Simulation summary

r2SCAN+rVV10 with HSE06 band edges run on AlSb(100)/YNiSb(100) interface, fit 3 finished: valence offset (film less substrate) = -0.315 eV, conduction offset (film less substrate) = 0.838 eV
r2SCAN+rVV10 run on LaRh(111) on InAs(110) finished: shortest distance across = 2.55 Å, interface dipole = -1.04 eV
r²SCAN run on MnFe (Pmma) finished: work of adhesion to Zn(0001) by r2SCAN = 2.45 J/m², energy of the interface with Zn(0001) by r2SCAN = -0.24 J/m², wetting ratio with Zn(0001) by r2SCAN = 3.15
r2SCAN with HSE06 band edges run on Pt3Al on SiO2 (remark: a learned potential made the glass; doubtful) finished: hole barrier = 4.39 eV
r²SCAN run on Er2RuIr (P4/mmm, no. 123) finished: formation energy = -0.74 eV per atom
r2SCAN+rVV10 with HSE06 band edges run on LaGa2(0001) contact on cubic C(111) (remark: this method failed a lab check: a barrier's change between two metals on one substrate) finished: electron barrier = 3.56 eV, hole barrier = 1.75 eV
r2SCAN+rVV10 with HSE06 band edges run on P2/c YTaO4(001) on C2/c Y2MoO6(100) finished: valence offset (film less substrate) = -1.31 eV, conduction offset (film less substrate) = 0.992 eV
r2SCAN+rVV10 run on Fm-3m Au(100) on Fm-3m NbC(100) finished: work of separation = 1.78 J/m², shortest distance across = 2.24 Å, contact potential = 1.42 eV
r2SCAN+rVV10 run on I-42d SiO2(001) on P21 HfZrO4(001) [ferroelectric hafnia (100)], fit 2 finished: work of separation = 3.18 J/m², shortest distance across = 1.64 Å, interface dipole = 0.747 eV
r2SCAN+rVV10 with HSE06 band edges run on AgInO2(01-12)/AgScO2(01-12) interface finished: valence offset (film less substrate) = 0.113 eV, conduction offset (film less substrate) = -1.79 eV
r²SCAN run on Zn2Mn3Cr4SbS8 (P31m, no. 157) finished: strain at the best match to GaN(0001) that keeps its symmetry = 0.9 %, smallest cell that fits GaN(0001) within 2% = 35 Å², strain at the best simple match to GaN(0001) that keeps its symmetry = 0.9 %, strain at the best simple match to GaN(0001) = 0.9 %
r2SCAN+rVV10 with HSE06 band edges run on Rb2O(111)/hexagonal MoTe2(0001) interface finished: valence offset (film less substrate) = 0.275 eV, conduction offset (film less substrate) = 1.81 eV
r2SCAN+rVV10 run on BL ZrNCl finished: work of separation = 0.242 J/m², shear stiffness = 11.4 GPa/nm, gap between the layers' outermost nuclei = 3.01 Å
r2SCAN+rVV10 with HSE06 band edges run on PtCoO2(01-12) contact on MgCl2(0001) (remark: this method failed a lab check: a barrier's change between two metals on one substrate) finished: electron barrier = 2.56 eV, hole barrier = 4.44 eV
r2SCAN+rVV10 run on BaF2(110) on Zn2SnO4(010) [spinel (110)], fit 2 finished: work of separation = 1.30 J/m², shortest distance across = 2.10 Å, interface dipole = -1.93 eV
r²SCAN run on TaPt2Be (P4/mmm, no. 123) finished: density = 17.59 g/cm³, energy above competing phases = -6 meV/atom, cohesive energy = 6.54 eV/atom, states at Fermi level = 0.38 per eV per atom